crystal  space group  method  CIELAB lightness  CIE a*  colour coordinate b*  CIELAB chroma
V5Cr  No. 65  r²SCAN  79  -2  3  3
CoAl2  No. 70  r²SCAN  71  3  2  3